We ran r2SCAN on Na2ZnHfO4 (space group No. 12) (+3.6% shear strain between [010] and [100]) (remark: without LO-TO splitting) and found that its maximum zone-center phonon frequency (no LO-TO splitting) is 621 cm⁻¹.
When ordered VSe0.5S0.5 (space group No. 59) (+1.6% biaxial strain in the (010) plane) is calculated with PBE, the theoretical energy band gap is 0.00 eV.
We ran revPBE on SrAl2HfO6 (space group P4/mmm) and found that its cell volume per atom is 10.5 Å³ per atom.
We ran PBE on TiSnPt2S8 (space group No. 12) (+3.6% biaxial strain in the (001) plane, other dimensions held) and found that its electron effective mass m* is 0.44 m_0.